First-principles data

Compound & System & Functional & Remark & Shift of the vacuum level by the adsorbate (relative to the adsorbate-free surface) [eV] \\
\hline
(-111)-oriented monoclinic HfO$_{2}$ after surface hydroxylation (2.3 × 10¹⁴ terminal and 2.3 × 10¹⁴ bridging OH groups/cm²) & intact adsorbed Br2, areal coverage of 0.76 per square nanometer & r²SCAN on r²SCAN+rVV10 geometries & - & 0.26 \\
clean anatase TiO$_{2}$(101) & adsorbed product of the step SiH3* → SiH2* + H* (earlier: SiH3(NiPr2) dissociates at its bond to NiPr2), areal coverage of 0.86 per square nanometer & r²SCAN on r²SCAN+rVV10 geometries & the product may have lower forms & -0.56 \\
hydroxylated α-Al$_{2}$O$_{3}$(0001) surface with 15.3 bridging OH groups per nm² & adsorbed product of the step O-H* + (O)2ZrCl2* → (O)3ZrCl* + HCl (earlier: ZrCl4 binds at O-H and loses Cl as HCl, then the grafted group loses Cl as HCl to another O-H), areal coverage of 0.73 per square nanometer & r²SCAN on r²SCAN+rVV10 geometries & the product may have lower forms & 0.99 \\
α-cristobalite SiO2(101) with 2.4 OSiMe3 and 2.4 OH per nm² & intact adsorbed AlMeCl2, coverage 0.61 per nm² & r²SCAN on r²SCAN+rVV10 geometries & one of several forms of this termination & 0.40 \\
dimer-reconstructed Si$_{0.5}$Ge$_{0.5}$(100) bearing OH on Si and H on Ge in all dimers, in an alternating left-right pattern along the row & reacted hexafluoroacetylacetone (enol) (inserted into a surface Ge-Si bond), areal coverage of 0.82 per square nanometer & r²SCAN on r²SCAN+rVV10 geometries & one random arrangement of the alloy; other products may be lower & 0.83 \\